Task: estimate the r2SCAN result for a threefold-coordinated Ga atom with one dangling bond and three N neighbours, near the interface between Si3N4 and the polar faces of GaN (0.6 Å into the GaN from interface 1, the Ga face, (0001), of GaN against Si3N4, total charge 0, reaction: Ga-H + H′2 → Ga-H′ + HH′) (remark: one path at one site in one model; the H2 is bound to the site; the end is hardly a minimum; not checked against measurements).
Answer: reverse energy barrier 0.00 eV and reaction energy (negative = exothermic) 0.70 eV